First-principles data

| Formula | Space group | Theory | Electronic density of states near the Fermi level (within about 0.2 eV) [states/eV per atom] | Spin polarization P close to the Fermi level [%] | Maximum atom-resolved spin moment [μB] |
|---|---|---|---|---|---|
| La2CoP2Se | P-6m2 | DFT-LDA | 1.015 | -97.64 | 2.186 |